Computed values

Calculations on monoclinic La₈PtGa₂ [C2/m] with r²SCAN yield a hyperbolic spectral bandwidth Δ(ħω) of 0.00 eV and a mean interband ε″ (800–2500 nm) of 51.
With r²SCAN, we obtain for orthorhombic Ba₂Pd₅Si₄ [Fmmm] a hyperbolic spectral bandwidth Δ(ħω) of 0.00 eV and a mean interband ε″ (800–2500 nm) of 29.
With r²SCAN, we obtain for tetragonal Sc₂Hf₂Ag [I4/mmm] a hyperbolic spectral bandwidth Δ(ħω) of 0.00 eV and a mean interband ε″ (800–2500 nm) of 43.
Calculations on Ba3Al2SnGe [Imm2] with r²SCAN yield a hyperbolic spectral bandwidth Δ(ħω) of 0.22 eV and a mean interband ε″ (800–2500 nm) of 9.6.
Calculations on trigonal AcPdPt₂Ga₂ [P3̄m1] with r²SCAN yield a hyperbolic spectral bandwidth Δ(ħω) of 0.00 eV and a mean interband ε″ (800–2500 nm) of 40.
With r²SCAN, we obtain for tetragonal TiPd₅Cu₂ [I4/mmm] a hyperbolic spectral bandwidth Δ(ħω) of 0.00 eV and a mean interband ε″ (800–2500 nm) of 58.
Calculations on orthorhombic Zr₄PN₂ [Cmcm] with r²SCAN yield a hyperbolic spectral bandwidth Δ(ħω) of 0.00 eV and a mean interband ε″ (800–2500 nm) of 39.
Calculations on orthorhombic Sr₃Pd₂Ag₂Ge₄ [Immm] with r²SCAN yield a hyperbolic spectral bandwidth Δ(ħω) of 0.22 eV and a mean interband ε″ (800–2500 nm) of 21.
Calculations on Pd5Au7 [C2/m] with r²SCAN yield a hyperbolic spectral bandwidth Δ(ħω) of 0.00 eV and a mean interband ε″ (800–2500 nm) of 32.
With r²SCAN, we obtain for tetragonal CaLa₂Sn [P4/mmm] a hyperbolic spectral bandwidth Δ(ħω) of 0.00 eV and a mean interband ε″ (800–2500 nm) of 28.
Calculations on tetragonal La₂CuAu₃Al₄ [P4̄m2] with r²SCAN yield a hyperbolic spectral bandwidth Δ(ħω) of 0.00 eV and a mean interband ε″ (800–2500 nm) of 31.
With r²SCAN, we obtain for monoclinic Ca₃Al₂ [C2/c] a hyperbolic spectral bandwidth Δ(ħω) of 0.00 eV and a mean interband ε″ (800–2500 nm) of 34.
With r²SCAN, we obtain for Sc2RhGa3 [Fmmm] a hyperbolic spectral bandwidth Δ(ħω) of 0.00 eV and a mean interband ε″ (800–2500 nm) of 30.
With r²SCAN, we obtain for HfPtZn2 [Cmcm] a hyperbolic spectral bandwidth Δ(ħω) of 0.00 eV and a mean interband ε″ (800–2500 nm) of 40.
With r2SCAN+rVV10, we obtain for rhombohedral Ac₂Ni₂Br [R3̄m] a hyperbolic spectral bandwidth Δ(ħω) of 0.00 eV and a mean interband ε″ (800–2500 nm) of 20.
With r²SCAN, we obtain for orthorhombic YMgSi₃ [Cmcm] a hyperbolic spectral bandwidth Δ(ħω) of 0.00 eV and a mean interband ε″ (800–2500 nm) of 45.